DFT results

[Mn(C6H4O2)(H2O)4](aq), octahedral, sextet, ligand bound by 2 phenolic O; ligand, in any protonation state: catecholate
functional: ωB97M-V/SMD//B3LYP-D4 with no outer waters
Wiberg bond order from Mn to the ligand's phenolic O: 0.24
lowest Wiberg bond order from Mn to water: 0.12
highest Wiberg bond order from Mn to water: 0.13